Crystal & System & Method & Remark & Result \\
\hline
La,Sc-codoped polar orthorhombic (Pca2_1) Hf$_{0.5}$Zr$_{0.5}$O$_{2}$ with La on 6.25% and Sc on 6.25% of the cation sites and compensating vacancies on 3.12% of the O sites & stress-free, one quasi-random Hf14Zr14La2Sc2O62 cell, lowest unconstrained path found for polarization reversal in 32 formula units & r²SCAN+rVV10 & not checked against measurements; the polar phase is strongly distorted & polarization reversal barrier 83.6 meV per formula unit \\
polar Pca2₁ ZrO$_{2}$ containing Gd on 6.25% of cation sites together with compensating O-site vacancies on 1.56% of O sites & (111) film at -1% biaxial strain, one quasi-random Zr30Gd2O63 cell, lowest unconstrained path found for polarization reversal in 32 formula units & r2SCAN & not checked against measurements & polarization reversal barrier 17.2 meV per formula unit \\
GaN (wurtzite), Mg content 8.33% and Zr content 8.33% of cation sites & stress-free, one quasi-random Ga40Mg4Zr4N48 cell, uniform polarization reversal through the layered hexagonal structure & PBEsol & not checked against measurements & polarization reversal barrier 319.8 meV per formula unit; energy offset of the reversed-polarization state from the starting state, without dopant migration 3.0 meV per formula unit; c-axis spontaneous polarization, half the polarization change on switching 125.7 μC/cm² \\
wurtzite AlN alloyed with Y at 16.7% of cation sites, with Y filling contiguous (0001) planes in turn & stress-free, Al40Y8N48 cell, lowest unconstrained path found for polarization reversal in 48 formula units & PBEsol & not checked against measurements & polarization reversal barrier 52.2 meV per formula unit \\
wurtzite-structure Al$_{0.83}$Sc$_{0.17}$N with 16.7% of its cation sites occupied by La & stress-free, one quasi-random Al32Sc8La8N48 cell, lowest unconstrained path found for polarization reversal in 48 formula units & r²SCAN+rVV10 & not checked against measurements; the path passes a structure below both polar states & polarization reversal barrier 16.3 meV per formula unit \\
polar orthorhombic (Pca21) HfO2 & stress-free, lowest unconstrained path found for polarization reversal in 32 formula units & PBEsol & not checked against measurements & polarization reversal barrier 60.0 meV per formula unit \\
ZrO$_{2}$ in space group Pca2₁ (No. 29) & (001) film at +2% biaxial strain, uniform polarization reversal with the polar and spacer layers swapping roles & r²SCAN+rVV10 & not checked against measurements & polarization reversal barrier 40.3 meV per formula unit; c-axis spontaneous polarization, half the polarization change on switching 45.5 μC/cm² \\
polar Pca2₁ Hf$_{0.5}$Zr$_{0.5}$O$_{2}$ containing Ca on 3.12% of cation sites together with compensating O-site vacancies on 1.56% of O sites & (111) film at +1% biaxial strain, one quasi-random Zr16Hf15CaO63 cell, lowest unconstrained path found for polarization reversal in 32 formula units & PBEsol & not checked against measurements & polarization reversal barrier 34.6 meV per formula unit \\
wurtzite GaN with Mg on 12.5% of the cation sites and Hf on 12.5% of the cation sites & stress-free, one quasi-random Ga36Mg6Hf6N48 cell, lowest unconstrained path found for polarization reversal in 48 formula units & r2SCAN & not checked against measurements & polarization reversal barrier 84.7 meV per formula unit \\
polar orthorhombic (Pca21) ZrO2 with Ti on 6.25% of the cation sites & (111) film at -2% biaxial strain, one quasi-random Zr30Ti2O64 cell, uniform polarization reversal with oxygen crossing the cation planes, through Pbcm & HSE06 on r²SCAN+rVV10 geometries & not checked against measurements & polarization reversal barrier 130.1 meV per formula unit \\
O-deficient orthorhombic Pca2_1 Hf$_{0.5}$Zr$_{0.5}$O$_{2}$ with uncompensated vacancies on 3.12% of the O sites & stress-free, one quasi-random Hf16Zr16O62 cell, uniform polarization reversal with oxygen crossing the cation planes, through Pbcm & PBEsol & not checked against measurements & polarization reversal barrier 129.4 meV per formula unit; energy offset of the reversed-polarization state from the starting state, without dopant migration 1.5 meV per formula unit; c-axis spontaneous polarization, half the polarization change on switching 65.1 μC/cm² \\
AlN (wurtzite), Ca content 8.33% and Si content 8.33% of cation sites & (0001) film at -2% biaxial strain, one quasi-random Al40Ca4Si4N48 cell, lowest unconstrained path found for polarization reversal in 48 formula units & r2SCAN & not checked against measurements & polarization reversal barrier 86.8 meV per formula unit \\
wurtzite-structure GaN with 50% of its cation sites occupied by Er & stress-free, one quasi-random Ga24Er24N48 cell, lowest unconstrained path found for polarization reversal in 48 formula units & HSE06 on r²SCAN+rVV10 geometries & not checked against measurements; the saddle is unconfirmed & polarization reversal barrier 44.7 meV per formula unit \\
La,Mo-codoped polar orthorhombic HfO$_{2}$ (Pca2₁) with 12.5% La and 6.25% Mo on the cation sites & stress-free, one quasi-random Hf26La4Mo2O64 cell, uniform polarization reversal with oxygen crossing the cation planes, through Pbcm & r²SCAN+rVV10 & not checked against measurements & polarization reversal barrier 163.2 meV per formula unit; energy offset of the reversed-polarization state from the starting state, without dopant migration 2.0 meV per formula unit; c-axis spontaneous polarization, half the polarization change on switching 74.4 μC/cm² \\
polar orthorhombic (Pca21) ZrO2 with Si on 6.25% of the cation sites, with the dopants filling adjacent cation planes in turn, normal to the polar phase's c axis & stress-free, Zr30Si2O64 cell, uniform polarization reversal through the tetragonal structure & r2SCAN & not checked against measurements & polarization reversal barrier 2.5 meV per formula unit; energy offset of the reversed-polarization state from the starting state, without dopant migration -20.3 meV per formula unit; c-axis spontaneous polarization, half the polarization change on switching 42.5 μC/cm² \\
wurtzite AlN with Ca on 4.17% of the cation sites and Ta on 2.08% of the cation sites & stress-free, one quasi-random Al45Ca2TaN48 cell, lowest unconstrained path found for polarization reversal in 48 formula units & LDA & not checked against measurements & polarization reversal barrier 88.2 meV per formula unit \\